According to scalar-relativistic MP2, an isolated pair of neutral Ni and Rb atoms (lowest electronic state found, relative to the separate atoms) (remark: not checked against measurements) has an interaction energy (0.8 Å apart) of 300.0 eV, an interaction energy (0.9 Å apart) of 173.5 eV, an interaction energy (1 Å apart) of 103.8 eV, an interaction energy (1.1 Å apart) of 63.32 eV, an interaction energy (1.2 Å apart) of 38.58 eV and an interaction energy (1.3 Å apart) of 23.01 eV.
At the scalar-relativistic LDA level, an isolated pair of neutral Na and Kr atoms (lowest electronic state found, relative to the separate atoms) (remark: not checked against measurements) shows an interaction energy (1.1 Å apart) of 52.01 eV, an interaction energy (1.2 Å apart) of 37.20 eV, an interaction energy (1.3 Å apart) of 26.67 eV, an interaction energy (1.4 Å apart) of 18.95 eV, an interaction energy (1.5 Å apart) of 13.32 eV and an interaction energy (1.6 Å apart) of 9.277 eV.
According to scalar-relativistic r2SCAN, an isolated H⁰–Ni⁰ atom pair (lowest-lying state found, measured from the free-atom dissociation limit) (remark: not checked against measurements) has an interaction energy (0.6 Å apart) of 30.16 eV, an interaction energy (0.7 Å apart) of 16.03 eV, an interaction energy (0.8 Å apart) of 8.014 eV, an interaction energy (0.9 Å apart) of 3.249 eV, an interaction energy (1 Å apart) of 0.383 eV and an interaction energy (1.1 Å apart) of -1.312 eV.
At the scalar-relativistic PBE0 level, an isolated Cr⁰–Ru⁰ atom pair (lowest-lying state found, measured from the free-atom dissociation limit) (remark: not checked against measurements) shows an interaction energy (0.25 Å apart) of 10756.4 eV, an interaction energy (0.3 Å apart) of 7029.1 eV, an interaction energy (0.35 Å apart) of 4698.7 eV, an interaction energy (0.4 Å apart) of 3277.4 eV, an interaction energy (0.45 Å apart) of 2350.2 eV and an interaction energy (0.5 Å apart) of 1723.7 eV.
At the scalar-relativistic ωB97M-V level, an isolated N⁰–In⁰ atom pair (lowest-lying state found, measured from the free-atom dissociation limit) (remark: not checked against measurements) shows an interaction energy (1 Å apart) of 52.36 eV, an interaction energy (1.1 Å apart) of 32.55 eV, an interaction energy (1.2 Å apart) of 19.89 eV, an interaction energy (1.3 Å apart) of 11.77 eV, an interaction energy (1.4 Å apart) of 6.607 eV and an interaction energy (1.5 Å apart) of 3.410 eV.
According to scalar-relativistic CCSD(T), an isolated He⁰–Ge⁰ atom pair (lowest-lying state found, measured from the free-atom dissociation limit) (remark: not checked against measurements) has an interaction energy (1.3 Å apart) of 3.499 eV, an interaction energy (1.4 Å apart) of 2.376 eV, an interaction energy (1.5 Å apart) of 1.642 eV, an interaction energy (1.6 Å apart) of 1.148 eV, an interaction energy (1.8 Å apart) of 0.568 eV and an interaction energy (2 Å apart) of 0.274 eV.
According to scalar-relativistic MP2, an isolated Na⁰–Bi⁰ atom pair (lowest-lying state found, measured from the free-atom dissociation limit) (remark: not checked against measurements; lacks spin-orbit coupling, which matters here) has an interaction energy (0.9 Å apart) of 191.7 eV, an interaction energy (1 Å apart) of 122.6 eV, an interaction energy (1.1 Å apart) of 79.20 eV, an interaction energy (1.2 Å apart) of 52.09 eV, an interaction energy (1.3 Å apart) of 34.98 eV and an interaction energy (1.4 Å apart) of 23.99 eV.
At the scalar-relativistic CCSD(T) level, an isolated pair of neutral F and Rb atoms (lowest electronic state found, relative to the separate atoms) (remark: not checked against measurements) shows an interaction energy (1 Å apart) of 50.06 eV, an interaction energy (1.1 Å apart) of 30.88 eV, an interaction energy (1.2 Å apart) of 19.27 eV, an interaction energy (1.3 Å apart) of 11.76 eV, an interaction energy (1.4 Å apart) of 6.545 eV and an interaction energy (1.5 Å apart) of 2.780 eV.
According to scalar-relativistic MP2, an isolated pair of neutral Ba and Os atoms (lowest electronic state found, relative to the separate atoms) (remark: not checked against measurements) has an interaction energy (1.1 Å apart) of 205.7 eV.
At the scalar-relativistic r2SCAN level, an isolated La⁰–Hg⁰ atom pair (lowest-lying state found, measured from the free-atom dissociation limit) (remark: not checked against measurements; r2SCAN's free La atom has a configuration that isn't the lowest in CCSD(T)) shows an interaction energy (1.2 Å apart) of 147.0 eV, an interaction energy (1.3 Å apart) of 96.90 eV, an interaction energy (1.4 Å apart) of 64.95 eV, an interaction energy (1.5 Å apart) of 44.13 eV, an interaction energy (1.6 Å apart) of 30.30 eV and an interaction energy (1.8 Å apart) of 14.37 eV.
According to scalar-relativistic CCSD(T), an isolated Mn⁰–Os⁰ atom pair (lowest-lying state found, measured from the free-atom dissociation limit) (remark: not checked against measurements; lacks spin-orbit coupling, which matters here) has an interaction energy (2 Å apart) of 0.203 eV.
According to scalar-relativistic ωB97M-V, an isolated F⁰–Se⁰ atom pair (lowest-lying state found, measured from the free-atom dissociation limit) (remark: not checked against measurements) has an interaction energy (0.15 Å apart) of 10197.1 eV, an interaction energy (0.2 Å apart) of 5878.7 eV, an interaction energy (0.25 Å apart) of 3777.1 eV, an interaction energy (0.3 Å apart) of 2491.1 eV, an interaction energy (0.35 Å apart) of 1689.3 eV and an interaction energy (0.4 Å apart) of 1180.8 eV.
At the scalar-relativistic ωB97M-V level, an isolated Ti⁰–In⁰ atom pair (lowest-lying state found, measured from the free-atom dissociation limit) (remark: not checked against measurements) shows an interaction energy (0.6 Å apart) of 1027.8 eV, an interaction energy (0.7 Å apart) of 587.5 eV, an interaction energy (0.8 Å apart) of 355.8 eV, an interaction energy (0.9 Å apart) of 227.0 eV, an interaction energy (1 Å apart) of 150.1 eV and an interaction energy (1.1 Å apart) of 101.1 eV.
According to scalar-relativistic LDA, an isolated F⁰–Mg⁰ atom pair (lowest-lying state found, measured from the free-atom dissociation limit) (remark: not checked against measurements; the basis may hold a barely bound electron too tightly) has an interaction energy (0.125 Å apart) of 5758.0 eV.
At the scalar-relativistic LDA level, an isolated Sb⁰–Cs⁰ atom pair (lowest-lying state found, measured from the free-atom dissociation limit) (remark: not checked against measurements) shows an interaction energy (1.4 Å apart) of 70.41 eV, an interaction energy (1.5 Å apart) of 49.16 eV, an interaction energy (1.6 Å apart) of 34.10 eV, an interaction energy (1.8 Å apart) of 15.88 eV, an interaction energy (2 Å apart) of 6.885 eV and an interaction energy (2.2 Å apart) of 2.564 eV.
At the scalar-relativistic CCSD(T) level, an isolated Mn⁰–W⁰ atom pair (lowest-lying state found, measured from the free-atom dissociation limit) (remark: not checked against measurements) shows an interaction energy (0.9 Å apart) of 210.9 eV.
According to scalar-relativistic Hartree-Fock, an isolated He⁰–As⁰ atom pair (lowest-lying state found, measured from the free-atom dissociation limit) (remark: not checked against measurements) has an interaction energy (0.07 Å apart) of 8025.0 eV, an interaction energy (0.1 Å apart) of 4705.5 eV, an interaction energy (0.125 Å apart) of 3283.7 eV, an interaction energy (0.15 Å apart) of 2392.0 eV, an interaction energy (0.2 Å apart) of 1369.0 eV and an interaction energy (0.25 Å apart) of 843.6 eV.
At the scalar-relativistic LDA level, an isolated Cl⁰–Pd⁰ atom pair (lowest-lying state found, measured from the free-atom dissociation limit) (remark: not checked against measurements) shows an interaction energy (2 Å apart) of -3.362 eV.
According to scalar-relativistic Hartree-Fock, an isolated O⁰–Zn⁰ atom pair (lowest-lying state found, measured from the free-atom dissociation limit) (remark: not checked against measurements) has an interaction energy (0.9 Å apart) of 53.98 eV, an interaction energy (1 Å apart) of 33.11 eV, an interaction energy (1.1 Å apart) of 19.95 eV, an interaction energy (1.2 Å apart) of 11.68 eV, an interaction energy (1.3 Å apart) of 6.644 eV and an interaction energy (1.4 Å apart) of 3.648 eV.
According to scalar-relativistic r2SCAN, an isolated pair of neutral Ge and Kr atoms (lowest electronic state found, relative to the separate atoms) (remark: not checked against measurements) has an interaction energy (0.25 Å apart) of 11649.1 eV, an interaction energy (0.3 Å apart) of 7512.4 eV, an interaction energy (0.35 Å apart) of 5019.8 eV, an interaction energy (0.4 Å apart) of 3512.0 eV, an interaction energy (0.45 Å apart) of 2508.3 eV and an interaction energy (0.5 Å apart) of 1833.7 eV.
According to scalar-relativistic MP2, an isolated Mo⁰–Cd⁰ atom pair (lowest-lying state found, measured from the free-atom dissociation limit) (remark: not checked against measurements) has an interaction energy (2.6 Å apart) of -0.125 eV and an interaction energy (2.8 Å apart) of -0.286 eV.
At the scalar-relativistic LDA level, an isolated pair of neutral Be and O atoms (lowest electronic state found, relative to the separate atoms) (remark: not checked against measurements) shows an interaction energy (0.6 Å apart) of 59.90 eV, an interaction energy (0.7 Å apart) of 32.88 eV, an interaction energy (0.8 Å apart) of 15.33 eV, an interaction energy (0.9 Å apart) of 4.824 eV, an interaction energy (1 Å apart) of -1.132 eV and an interaction energy (1.1 Å apart) of -4.302 eV.
At the scalar-relativistic ωB97M-V level, an isolated Ni⁰–Re⁰ atom pair (lowest-lying state found, measured from the free-atom dissociation limit) (remark: not checked against measurements; lacks spin-orbit coupling, which matters here) shows an interaction energy (1.6 Å apart) of 6.188 eV, an interaction energy (1.8 Å apart) of 1.348 eV and an interaction energy (2 Å apart) of -0.317 eV.
According to scalar-relativistic Hartree-Fock, an isolated Li⁰–Tc⁰ atom pair (lowest-lying state found, measured from the free-atom dissociation limit) (remark: not checked against measurements) has an interaction energy (0.8 Å apart) of 67.16 eV, an interaction energy (0.9 Å apart) of 42.98 eV, an interaction energy (1 Å apart) of 27.87 eV, an interaction energy (1.1 Å apart) of 18.56 eV, an interaction energy (1.2 Å apart) of 12.91 eV and an interaction energy (1.3 Å apart) of 9.468 eV.
According to scalar-relativistic LDA, an isolated pair of neutral N and Pd atoms (lowest electronic state found, relative to the separate atoms) (remark: not checked against measurements) has an interaction energy (1.6 Å apart) of -3.249 eV.
At the scalar-relativistic LDA level, an isolated Sr⁰–Cd⁰ atom pair (lowest-lying state found, measured from the free-atom dissociation limit) (remark: not checked against measurements) shows an interaction energy (0.7 Å apart) of 912.2 eV, an interaction energy (0.8 Å apart) of 551.1 eV, an interaction energy (0.9 Å apart) of 335.3 eV, an interaction energy (1 Å apart) of 210.2 eV, an interaction energy (1.1 Å apart) of 136.1 eV and an interaction energy (1.2 Å apart) of 90.45 eV.
At the scalar-relativistic LDA level, an isolated pair of neutral S and Pt atoms (lowest electronic state found, relative to the separate atoms) (remark: not checked against measurements) shows an interaction energy (0.7 Å apart) of 563.5 eV, an interaction energy (0.8 Å apart) of 340.9 eV and an interaction energy (0.9 Å apart) of 205.8 eV.
At the scalar-relativistic PBE0 level, an isolated Na⁰–Pd⁰ atom pair (lowest-lying state found, measured from the free-atom dissociation limit) (remark: not checked against measurements) shows an interaction energy (1.8 Å apart) of 1.800 eV, an interaction energy (2 Å apart) of 0.161 eV and an interaction energy (2.2 Å apart) of -0.612 eV.
According to scalar-relativistic PBE0, an isolated Al⁰–Fe⁰ atom pair (lowest-lying state found, measured from the free-atom dissociation limit) (remark: not checked against measurements) has an interaction energy (0.15 Å apart) of 11425.6 eV, an interaction energy (0.2 Å apart) of 6527.0 eV, an interaction energy (0.25 Å apart) of 4155.3 eV, an interaction energy (0.3 Å apart) of 2760.6 eV, an interaction energy (0.35 Å apart) of 1858.5 eV and an interaction energy (0.4 Å apart) of 1291.2 eV.
At the scalar-relativistic Hartree-Fock level, an isolated pair of neutral Ne and La atoms (lowest electronic state found, relative to the separate atoms) (remark: not checked against measurements) shows an interaction energy (1.1 Å apart) of 60.43 eV, an interaction energy (1.2 Å apart) of 41.46 eV, an interaction energy (1.3 Å apart) of 29.19 eV, an interaction energy (1.4 Å apart) of 20.78 eV, an interaction energy (1.5 Å apart) of 14.79 eV and an interaction energy (1.6 Å apart) of 10.47 eV.
At the scalar-relativistic r2SCAN level, an isolated F⁰–I⁰ atom pair (lowest-lying state found, measured from the free-atom dissociation limit) (remark: not checked against measurements) shows an interaction energy (1.8 Å apart) of -2.827 eV.
At the scalar-relativistic Hartree-Fock level, an isolated S⁰–Y⁰ atom pair (lowest-lying state found, measured from the free-atom dissociation limit) (remark: not checked against measurements) shows an interaction energy (1.8 Å apart) of 1.439 eV and an interaction energy (2 Å apart) of -2.157 eV.